DFT results

At the DFT-HSE06 level, LaRuSiO₅ (C2/c, #15) shows a net magnetic moment of 0.0 μB per atom.
At the r2SCAN+rVV10 level, Y₂GaP₃ (P3m1, #156) shows a net magnetic moment of 0.0 μB per atom.
At the DFT-r2SCAN level, Yb₂MoN₄ (I4/mmm, #139) shows a net magnetic moment of 0.0 μB per atom.
At the DFT-r2SCAN level, Ag₄RuO₅ (P2/c, #13) shows a net magnetic moment of 0.0 μB per atom.
At the DFT-r2SCAN level, LuAl₃O₆ (P2₁2₁2₁, #19) shows a net magnetic moment of 0.0 μB per atom.
According to r2SCAN+U, YPtGaO₅ (P2₁2₁2₁, #19) has a net magnetic moment of 0.0 μB per atom.
At the r2SCAN+U level, Cs₄Mn₃(AsF₆)F₉ (Pmmn, #59) shows a net magnetic moment of 0.0 μB per atom.
At the DFT-r2SCAN level, Hf₃TiN₅ (P1̄, #2) shows a net magnetic moment of 0.0 μB per atom.
At the r2SCAN+U level, LaCu₃AlReTc₂O₁₂ (P1̄, #2) shows a net magnetic moment of 0.0 μB per atom.
At the r2SCAN+rVV10 level, MnV2S4 (C2/m) shows a net magnetic moment of 0.1 μB per atom.
According to r2SCAN+rVV10, ZnSnSiO₅ (P1, #1) has a net magnetic moment of 0.0 μB per atom.
At the DFT-r2SCAN level, Bi₂O₃(SeO₄) (P2₁, #4) (remark: the magnetic order is undecided) shows a net magnetic moment of 0.1 μB per atom.
At the r2SCAN+rVV10 level, KNbO₂ (P6₃/mmc, #194) shows a net magnetic moment of 0.0 μB per atom.
According to DFT-r2SCAN, Mo6AgC (Cm) has a net magnetic moment of 0.0 μB per atom.
According to DFT-r2SCAN, Zr2AuIn2 (I41/amd) (remark: the magnetic order is undecided) has a net magnetic moment of 0.1 μB per atom.
According to r2SCAN+rVV10, K₁₆LiCaV₈Mn₆H₄₈ (Fm3̄m, #225) has a net magnetic moment of 0.5 μB per atom.
According to DFT-r2SCAN, MgTa₂O₅ (C2/m, #12) has a net magnetic moment of 0.0 μB per atom.
At the DFT-r2SCAN level, Y₂GaN₃ (C2/c, #15) shows a net magnetic moment of 0.0 μB per atom.
According to DFT-PBEsol, MgZrCo4 (F-43m) has a net magnetic moment of 0.5 μB per atom.
According to DFT-r2SCAN, CaNiAu₅As₃ (P1, #1) has a net magnetic moment of 0.0 μB per atom.
At the DFT-r2SCAN level, TcAg₂Zn (P4/nmm, #129) shows a net magnetic moment of 0.0 μB per atom.
According to r2SCAN+U, Li16Cu8V7O28(PO4) (P1) has a net magnetic moment of 0.0 μB per atom.
According to r2SCAN+rVV10, AlNO₄ (C2, #5) has a net magnetic moment of 0.0 μB per atom.
At the r2SCAN+rVV10 level, Ge₅Se₄S (Cmc2₁, #36) shows a net magnetic moment of 0.0 μB per atom.
At the DFT-r2SCAN level, Cs₄BaAu₆ (R3̄c, #167) shows a net magnetic moment of 0.0 μB per atom.
According to r2SCAN+U+rVV10, Nb₂VO₇ (C2, #5) (remark: the magnetic order is undecided) has a net magnetic moment of 0.1 μB per atom.
According to DFT-r2SCAN, PdPt₉ (P6̄m2, #187) (remark: the magnetic order is undecided) has a net magnetic moment of 0.2 μB per atom.
At the DFT-r2SCAN level, Mg8NiIn2 (Immm) shows a net magnetic moment of 0.0 μB per atom.
According to DFT-r2SCAN, Mn₃Zn₂Ge₅ (P2₁/m, #11) (remark: the magnetic order is undecided) has a net magnetic moment of 0.9 μB per atom.
At the DFT-r2SCAN level, BeInAlSiS₆ (P3₁, #144) shows a net magnetic moment of 0.0 μB per atom.
According to r2SCAN+rVV10, rubidium lead trichloride (RbPbCl₃) (R3m, #160) has a net magnetic moment of 0.0 μB per atom.
At the r2SCAN+rVV10 level, MnGeTe2 (Pmn21) shows a net magnetic moment of 0.0 μB per atom.